First-principles data

GaAsP2Se6 [R3] by optB88-vdW → theoretical band gap 0.58 eV
YCuZnP₂ [P3m1], neutral V_Cu, periodic cell with 30 atoms by PBE → theoretical gap between filled and empty levels 0.000 eV
ordered Mg₀.₄Zn₀.₆S [R3m] by PET-OMAD-S (machine-learned potential) → volume 20.5 Å³ per atom
YNbO₄ [P2/c] by PBEsol → energy of formation -3.30 eV per atom
(1 1 0)-oriented Ti₃CoPd₂Ge₃ surface [Amm2], film thickness 7.1 Å by PBE → mean distance to the nearest neighbour 2.430 Å, distance between the film's outermost nuclei 6.706 Å, shortest distance between two atoms 2.231 Å
(1 1 0)-oriented L10 CuNi surface, film thickness 15.7 Å by r²SCAN → work function 4.90 eV
SnGeS₃ [P2₁/c], two-dimensional structure, 2-layer slab by PBEsol → electron affinity 3.97 eV
(0 0 1)-oriented rocksalt PbS surface, film thickness 18.0 Å by PBE → ionization potential 4.47 eV [experiment: PbS (Fm-3m): ionisation energy = 5 eV (photoemission threshold)]
(0 0 1)-oriented TaW₆ surface [C2/m], film thickness 7.0 Å by PBEsol → work function 4.14 eV
Ba₄ZrTiSn₂O₁₂ [I4/mmm] by r²SCAN → energy of formation -3.03 eV per atom
Zr3CN [R-3], neutral O interstitial, 30-atom cell by RPBE → density of states within about 0.4 eV of the Fermi level 0.482 states/eV per atom
(0 0 1)-oriented Ca₂Sn surface [Pnma], film thickness 9.6 Å by rev-vdW-DF2 → work function 3.23 eV